With harmonic transition-state theory on rev-vdW-DF2, we obtain for the reaction Co(EtCp)2* → Co(cyclo[C(CHCH3)CHCHCHCH])(EtCp)* + H* on Si-terminated CoSi2(111) precovered with 6.1 Co per nm² (1.49 nm² cell) (remark: this method missed its lab check on clean surfaces' barriers; may be too fast, as any rise to the separated fragments isn't counted) a log10 of the forward rate coefficient in s⁻¹ at 200 °C of 9.5, a log10 of the forward rate coefficient in s⁻¹ at 300 °C of 10.1, a log10 of the forward rate coefficient in s⁻¹ at 400 °C of 10.5 and a log10 of the fraction of gas-phase collisions with the surface that lead to reaction at 300 °C of 0.0. With harmonic transition-state theory on r²SCAN+rVV10//rev-vdW-DF2, we obtain for the reaction CH3CH2I* → CH2CH2I* + H* on Ir(111) precovered with 1.9 hfac per nm² (1.61 nm² cell, hfac: hexafluoroacetylacetonate) (remark: the same calculation in rev-vdW-DF2 missed its lab check on clean surfaces' barriers) a log10 of the forward rate coefficient in s⁻¹ at 200 °C of 4.4, a log10 of the forward rate coefficient in s⁻¹ at 300 °C of 5.8, a log10 of the forward rate coefficient in s⁻¹ at 400 °C of 6.7 and a log10 of the reverse rate constant in s⁻¹ at 300 °C, per site at unit coverages of 5.7.